r²SCAN gives an O atom (bonded to 1 In, 1 Ga and 1 Zn at 1.86 to 2.08 Å) in amorphous InGaZnO4 (cooled at 3 K/ps) (defect-free, quenched sample 3) (remark: such values missed their lab check; a learned potential made the glass) a quadrupole coupling C_Q of ¹⁷O of 4.38 MHz and a field-gradient asymmetry η of 0.29.